Task: estimate the DFT-LDA result for a neutral indium vacancy (VIn) (8-fold site) in Ag7 In6 in R-3m (26-atom cell, Ag-rich) (remark: doubtful: it includes the strain energy of another functional's geometry).
Answer: defect formation energy 1.1 eV

Task: estimate the r2SCAN meta-GGA result for the (010) surface of LiC2HO2 in P-1 (14.1 Å film).
Answer: IP 6.6 eV

Q: What does r2SCAN meta-GGA give for a neutral N interstitial in Ba2Pd3In in R-3m (24-atom cell, from the pure elements)?
A: The defect formation energy is 0.4 eV.

Task: estimate the r2SCAN meta-GGA result for a neutral chromium vacancy (VCr) (8-fold site) in Al4 Cr3 in I4/mmm (35-atom cell).
Answer: average displacement of first-nearest-neighbor atoms away from the defect site -0.127 Å and maximum atomic displacement in the host lattice 0.128 Å

Task: estimate the PET-MAD-S 1.6 (machine-learned potential) result for Ag2 Cu1 Mg1 in I4/mmm.
Answer: mean atomic volume 16 Å^3/atom

Task: estimate the HSE06 hybrid DFT result for a neutral Ni-on-Cu antisite (4-fold site) in Sr2Cu3NiAs4 in P-4m2 (30-atom cell, from the pure elements) (remark: doubtful: it includes the strain energy of another functional's geometry).
Answer: defect formation energy -0.1 eV

Task: estimate the HSE06 hybrid DFT result for Pt1 Ti1 Y1 in P-62m.
Answer: computed band gap E<sub>g</sub> 0.0 eV

Task: estimate the r2SCAN+SOC result for a neutral Al-on-Hf antisite in HfAlC2 in P4/mmm (32-atom cell).
Answer: electronic density of states near the Fermi level (within about 0.4 eV) 0.495 states/eV per atom

Task: estimate the GAM result for N7 Nb1 Ti2 Zr4 in R-3m.
Answer: electronic density of states near the Fermi level (within about 0.4 eV) 0.407 states/eV per atom

Task: estimate the rVV10 result for indium incorporated on the mercury sublattice (InHg) (site 3 of 3) in Be1 Hg3 S4 in P1 (1 in 12).
Answer: computed HOMO-LUMO energy gap ΔE<sub>HL</sub> 0.000 eV

Q: What does HLE17 give for Na1 O2 S1 in P2/c?
A: The computed band gap E<sub>g</sub> is 2.7 eV.

Q: What does PBEsol+D3 give for Cs substituting for Ba (next to 4 Cl and 2 Si) in Ba4SiCl4 in C2/m (1 in 12) (remark: doubtful: it includes the strain energy of another functional's geometry)?
A: The energy of substitution is 0.9 eV.